r2SCAN gives Sc3Cu4 (I4/mmm) a Sc 3d PDOS at E_F (states/eV/Sc atom) of 0.70 and a Cu 3d PDOS at E_F (states/eV/Cu atom) of 0.050.
r2SCAN gives MgPd3Zn2 (P4/mmm) a Pd 4d PDOS at E_F (states/eV/Pd atom) of 0.10 and a Zn 3d PDOS at E_F (states/eV/Zn atom) of 0.006.